{"compound": "cubic CuNi2Te4", "space_group": "Fd-3m, #227", "method": "r2SCAN meta-GGA", "mean Bader charge (Cu) [e]": 0.15, "mean Bader charge (Ni) [e]": 0.13, "mean Bader charge (Te) [e]": -0.11}
{"compound": "trigonal CaMgAg2Ga2", "space_group": "P-3m1, #164", "method": "r2SCAN meta-GGA", "mean Bader charge (Ca) [e]": 1.42, "mean Bader charge (Mg) [e]": 1.58, "mean Bader charge (Ag) [e]": -1.04, "mean Bader charge (Ga) [e]": -0.46}
{"compound": "MgZn2BeO4", "space_group": "I-42m", "method": "r2SCAN meta-GGA", "mean Bader charge (Mg) [e]": 1.73, "mean Bader charge (Zn) [e]": 1.24, "mean Bader charge (Be) [e]": 1.76, "mean Bader charge (O) [e]": -1.50}
{"compound": "LuRh3C", "space_group": "Pm-3m", "method": "r2SCAN meta-GGA", "mean Bader charge (Lu) [e]": 1.70, "mean Bader charge (Rh) [e]": -0.31, "mean Bader charge (C) [e]": -0.77}
{"compound": "monoclinic strontium yttrium tantalate", "space_group": "P21/c, #14", "method": "r2SCAN meta-GGA", "mean Bader charge (Sr) [e]": 1.62, "mean Bader charge (Y) [e]": 2.21, "mean Bader charge (Ta) [e]": 3.01, "mean Bader charge (O) [e]": -1.41}
{"compound": "monoclinic Ca5PuTe6", "space_group": "C2/m, #12", "method": "r²SCAN+rVV10", "mean Bader charge (Ca) [e]": 1.46, "mean Bader charge (Pu) [e]": 1.42, "mean Bader charge (Te) [e]": -1.46}
{"compound": "triclinic C14H14ClNO4", "space_group": "P-1, #2", "method": "r²SCAN+rVV10", "mean Bader charge (C) [e]": 0.39, "mean Bader charge (H) [e]": 0.06, "mean Bader charge (O) [e]": -1.17, "mean Bader charge (N) [e]": -1.30, "mean Bader charge (Cl) [e]": -0.23}
{"compound": "orthorhombic Dy3Pd2Ga9", "space_group": "Immm, #71", "method": "r2SCAN meta-GGA", "mean Bader charge (Dy) [e]": 1.51, "mean Bader charge (Pd) [e]": -0.83, "mean Bader charge (Ga) [e]": -0.32}
{"compound": "monoclinic Ni8RhIr2", "space_group": "C2/m, #12", "method": "r2SCAN meta-GGA", "mean Bader charge (Ni) [e]": 0.14, "mean Bader charge (Rh) [e]": -0.31, "mean Bader charge (Ir) [e]": -0.41}
{"compound": "HfZr2Ti", "space_group": "I-4m2", "method": "r2SCAN meta-GGA", "mean Bader charge (Hf) [e]": -0.63, "mean Bader charge (Zr) [e]": 0.14, "mean Bader charge (Ti) [e]": 0.35}
{"compound": "tetragonal Sc2WRh9", "space_group": "P4/mmm, #123", "method": "r2SCAN meta-GGA", "mean Bader charge (Sc) [e]": 1.60, "mean Bader charge (W) [e]": 1.16, "mean Bader charge (Rh) [e]": -0.48}
{"compound": "orthorhombic LiPuO3", "space_group": "Pnma, #62", "method": "r²SCAN+U", "mean Bader charge (Li) [e]": 0.91, "mean Bader charge (Pu) [e]": 2.64, "mean Bader charge (O) [e]": -1.18}
{"compound": "Zr5Ge3O", "space_group": "P63/mcm", "method": "r2SCAN meta-GGA", "mean Bader charge (Zr) [e]": 1.35, "mean Bader charge (Ge) [e]": -1.76, "mean Bader charge (O) [e]": -1.45}
{"compound": "hexagonal LaNbSn3", "space_group": "P63/mmc, #194", "method": "r2SCAN meta-GGA", "mean Bader charge (La) [e]": 1.47, "mean Bader charge (Nb) [e]": 0.61, "mean Bader charge (Sn) [e]": -0.69}
{"compound": "Cs2Mn(CO3)2", "space_group": "R-3m", "method": "r²SCAN+U", "mean Bader charge (Cs) [e]": 0.87, "mean Bader charge (Mn) [e]": 1.65, "mean Bader charge (C) [e]": 2.33, "mean Bader charge (O) [e]": -1.34}
{"compound": "monoclinic La2PdPt", "space_group": "P21/m, #11", "method": "r2SCAN meta-GGA", "mean Bader charge (La) [e]": 1.45, "mean Bader charge (Pd) [e]": -1.26, "mean Bader charge (Pt) [e]": -1.64}
{"compound": "monoclinic SrZn2Sn2", "space_group": "P21/m, #11", "method": "r2SCAN meta-GGA", "mean Bader charge (Sr) [e]": 1.41, "mean Bader charge (Zn) [e]": -0.13, "mean Bader charge (Sn) [e]": -0.58}
{"compound": "tetragonal SrPt2Al2", "space_group": "P4/nmm, #129", "method": "r2SCAN meta-GGA", "mean Bader charge (Sr) [e]": 1.42, "mean Bader charge (Pt) [e]": -2.52, "mean Bader charge (Al) [e]": 1.81}
{"compound": "Eu5Pd2", "space_group": "C2/c", "method": "r2SCAN meta-GGA", "mean Bader charge (Eu) [e]": 0.81, "mean Bader charge (Pd) [e]": -2.02}
{"compound": "monoclinic AgBiAuSe3", "space_group": "P21/m, #11", "method": "r²SCAN+rVV10", "mean Bader charge (Ag) [e]": 0.42, "mean Bader charge (Bi) [e]": 1.07, "mean Bader charge (Au) [e]": 0.00, "mean Bader charge (Se) [e]": -0.50}
{"compound": "monoclinic KNa2Ni2O4", "space_group": "P21/c, #14", "method": "r²SCAN+U", "mean Bader charge (K) [e]": 0.82, "mean Bader charge (Na) [e]": 0.87, "mean Bader charge (Ni) [e]": 1.07, "mean Bader charge (O) [e]": -1.18}
{"compound": "monoclinic La5Pd5Ag2", "space_group": "C2/m, #12", "method": "r2SCAN meta-GGA", "mean Bader charge (La) [e]": 1.44, "mean Bader charge (Pd) [e]": -1.18, "mean Bader charge (Ag) [e]": -0.67}
{"compound": "SnS2", "space_group": "Ibam", "method": "r²SCAN+rVV10", "mean Bader charge (Sn) [e]": 1.61, "mean Bader charge (S) [e]": -0.80}
{"compound": "orthorhombic Ti2Rh3Pt3", "space_group": "Pmmm, #47", "method": "r2SCAN meta-GGA", "mean Bader charge (Ti) [e]": 1.63, "mean Bader charge (Rh) [e]": -0.35, "mean Bader charge (Pt) [e]": -0.74}
{"compound": "tetragonal Tl2TeAt4", "space_group": "I4/mmm, #139", "method": "r²SCAN+rVV10", "mean Bader charge (Tl) [e]": 0.56, "mean Bader charge (Te) [e]": 0.20, "mean Bader charge (At) [e]": -0.33}
{"compound": "triclinic C20H28CoN4O12", "space_group": "P-1, #2", "method": "r²SCAN+rVV10", "mean Bader charge (N) [e]": -1.33, "mean Bader charge (H) [e]": 0.38, "mean Bader charge (Co) [e]": 1.45, "mean Bader charge (C) [e]": 0.42, "mean Bader charge (O) [e]": -1.27}
{"compound": "tetragonal Ta4CuSi", "space_group": "I422, #97", "method": "r2SCAN meta-GGA", "mean Bader charge (Ta) [e]": 0.66, "mean Bader charge (Cu) [e]": -1.24, "mean Bader charge (Si) [e]": -1.39}
{"compound": "tetragonal FrAgF3", "space_group": "I4/mcm, #140", "method": "r2SCAN meta-GGA", "mean Bader charge (Fr) [e]": 0.94, "mean Bader charge (Ag) [e]": 1.21, "mean Bader charge (F) [e]": -0.72}
{"compound": "monoclinic Hf2TiPd4As4", "space_group": "Pm, #6", "method": "r2SCAN meta-GGA", "mean Bader charge (Hf) [e]": 1.77, "mean Bader charge (Ti) [e]": 1.45, "mean Bader charge (Pd) [e]": -0.45, "mean Bader charge (As) [e]": -0.80}
{"compound": "rhombohedral BaZnFe6O11", "space_group": "R-3m, #166", "method": "r²SCAN+U", "mean Bader charge (Ba) [e]": 1.60, "mean Bader charge (Zn) [e]": 1.35, "mean Bader charge (Fe) [e]": 1.88, "mean Bader charge (O) [e]": -1.30}
{"compound": "orthorhombic Ni2PtUO8", "space_group": "Cmmm, #65", "method": "r²SCAN+U", "mean Bader charge (Ni) [e]": 1.45, "mean Bader charge (Pt) [e]": 1.87, "mean Bader charge (U) [e]": 3.03, "mean Bader charge (O) [e]": -0.98}
{"compound": "Ba2In3GaAl4", "space_group": "P-4m2", "method": "r2SCAN meta-GGA", "mean Bader charge (Ba) [e]": 1.22, "mean Bader charge (In) [e]": -1.06, "mean Bader charge (Ga) [e]": -0.81, "mean Bader charge (Al) [e]": 0.39}